Computed values

GGA-PBEsol run on Ir3O8Ru (space group Cmmm, #65), F_O (site 1 of 3), 12.5% F substitution finished: unit cell dimension a = 6.459 Å, unit-cell parameter b = 6.328 Å, lattice parameter c = 6.317 Å, avg. dopant–NN distance (3 neighbors) = 2.083 Å, change in average atomic volume = 2.198 %